Computed values

bare W(110) versus amorphous Si3N4 with 4.3 NH2 and 4.3 NH per nm², initial uptake of bis(acetylacetonato)dioxomolybdenum with no inhibitor, precursor supplied at 10 Pa
functional: transition-state theory on optB88-vdW//r2SCAN+rVV10 (no better than guessing on published processes)
remark: r2SCAN+rVV10 missed its lab check on sticking probabilities; first steps on ideal surfaces, not a film's selectivity; one patch of a glass that a learned potential made; the slab has a lower form; this approach missed its lab check on selectivity; uptake on Si3N4 may be too low; uptake on W(110) may be too high
base-10 logarithm of the uptake rate on W(110) relative to Si3N4 at 150 °C: 0.1
base-10 logarithm of the uptake rate on W(110) relative to Si3N4 at 250 °C: 0.8
base-10 logarithm of the uptake rate on W(110) relative to Si3N4 at 350 °C: 1.7